First-principles data

1. gas-phase dissociative electron attachment e⁻ + AlH2(hmds) → AlH(hmds)⁻ + H, hmds: bis(trimethylsilyl)amido: r2SCAN-D4//ωB97X-D3(BJ) (remark: not checked against measurements) thermochemical threshold at 0 K 2.28 eV
2. amorphous HfO2/monolayer MoS2 stack, S atom (bonded to 3 Mo at 2.38 to 2.41 Å and 1 Hf at 2.92 Å; 1.5 Å into the monolayer MoS2 from the interface) in a stack: HSE06 ΔSCF on HSE06+D3(BJ) geometries (remark: atoms' shifts narrowly missed their lab check; one small model of the interface) core-level S 2p binding-energy shift (relative to the mean line inside the monolayer MoS2) 0.32 eV
3. short-circuited Ti(0001)/Pca2_1-ZrO2(111)/Ti(0001) heterostructure, 6 cation planes thick, hcp Ti strained to fit the film, single domain, polarization counted from cubic fluorite: PBEsol with a finer k-mesh on r2SCAN+rVV10 geometries (remark: the same calculation in r2SCAN+rVV10 missed its lab check; the electrode is strained by up to 7.4%; an electrode reconstructed; an interface reacted; includes any change in the interface's bonding) electron barrier with polarization pointing away from the electrode minus that with it pointing toward the electrode -0.08 eV
4. zinc-blende AlAs (F-43m), interstitial H, charge -1, C2v symmetry, local vibrational mode: the 2nd highest of 4: r²SCAN (remark: the cell may be too small) fraction of the mode's kinetic energy localized on the defect's H atom 0.98, displacement angle θ relative to ⟨100⟩ (defect H) 2 deg
5. a-Ga2O3 containing one V_O, mean over samples, Fermi level at the conduction band minimum, against ½O2: DD-PBE0 (remark: a learned potential made the glass; not checked against measurements) formation energy of the most stable site plus percolation barrier for migration, charge +2 6.39 eV
6. Ge–Sn bond cleavage in GeH3-SnH3 (a cluster model of GeSn) by HF in aqueous solution, 3 further explicit waters, etchant at 1 mol/L, direct path with no adduct: B3LYP-D4/C-PCM (remark: this method missed its lab check) ΔG(lower → upper point) at T = 25 °C using the barrier-determining pair from ωB97M-V 144.5 kJ mol⁻¹
7. HCHO on beta-Si3N4 (0001) having 6.0 NH2/nm² plus 6.0 NH/nm², coverage 0.67 per nm², reacted: CH4NO (with NH2 from the surface, on Si): ωB97M-V//r2SCAN+rVV10 (remark: not checked against measurements; other products may be lower) energy of reactive adsorption from the gas phase, negative for exothermic adsorption -1.25 eV
8. first intermediate in the aqueous cleavage of the Ge-O bond of GeCl(OH)2-OGeH3 (a cluster model of GeO2) by HF with H3O⁺, 3 further explicit waters, etchant at 1 mol/L, its parts already together, associative path; at this point: adduct: B3LYP-D4/C-PCM distance between the central Ge and the leaving O 1.795 Å, Ge–F bond distance (new bond) 1.851 Å, angle between the newly formed bond and the leaving-group bond 91 deg
9. COOH adsorbed on Si-terminated IrSi(011) (axes b < a < c): rev-vdW-DF2 d(O_ads–Si_surf), shortest 1.80 Å, d(C_ads–Ir_surf), shortest 1.98 Å, d(C_ads–Si_surf), shortest 2.36 Å, longest O-C bond length in the adsorbate 1.32 Å, intramolecular O–H bond length of the adsorbed species 0.98 Å
10. a-InGaZnO (In:Ga:Zn = 1:1:2), O atom (neighbours Ga at 1.92 Å (which has 4 O), Zn at 1.97 Å (4 O), Zn at 1.99 Å (4 O), Zn at 2.05 Å (4 O); 2.48 Å from the defect) at an O vacancy (charge +2; the missing O was bonded to 1 In and 3 Zn; nearest metals Zn at 2.0 Å, Zn at 2.0 Å, Zn at 2.3 Å, In at 2.4 Å and In at 3.3 Å): r²SCAN (remark: not checked against measurements; a learned potential made the glass; includes a lasting rearrangement of the glass; without the cell's charged background, about 0.2 eV higher per unit of positive charge; with the core hole its sign may differ) initial-state ΔBE(O 1s) vs. the O mean in the defect-free film 0.80 eV, initial-state O 1s core-level binding energy shift relative to the same atom in the defect-free structure 0.89 eV
11. a-InGaZnO (In:Ga:Zn = 2:1:1), In atom (neighbours O at 2.05, 2.06, 2.10, 2.26 and 2.27 Å; nearest metal Ga at 3.20 Å), defect-free, quenched sample 1: LAK ΔSCF on r2SCAN geometries (remark: not checked against measurements; a learned potential made the glass) In 3d BE shift vs. mean In BE of the defect-free film 0.13 eV
12. aqueous [Au(NH3)3(OH)]²⁺ ion, square planar, singlet: B3LYP-D4/C-PCM with no outer waters O–H bond length of the H with the most positive partial charge 0.973 Å, zero-point energy 346.2 kJ mol⁻¹, coordination number of gold 4